First-principles data

Compound	Symmetry	Case	Method	Result
TaWSSe3	P-3m1	I substituting for Se (site 2 of 3), 1 in 18	HSE06+D3(BJ)	density of states within about 0.4 eV of the Fermi level 0.267 states/eV per atom
BaMgS2	-	(001) thin film, slab thickness of about 9 Å, surface indexed in the ordered cell	DFT-HSE06	computed smallest direct gap 3.174 eV
Ag2Cu7Al3	Imm2	(010) surface, 5.5 Å film	r2SCAN+D3(BJ)-ATM	computed band gap 0.0 eV
Li3CeSb2	P-3m1	(10-10) surface, 7.9 Å film	HISS	largest spin moment on one atom 1.002 μB